an extra Sb atom in amorphous SiBCN with 8% H, charge +3, mean over cells' lowest sites; DFT-r2SCAN (remark: this method missed its lab check; the glass is a bond-switching model; the guest binds to a flaw of the glass in some cells); nearest-neighbor distance of Sb: 2.12 Å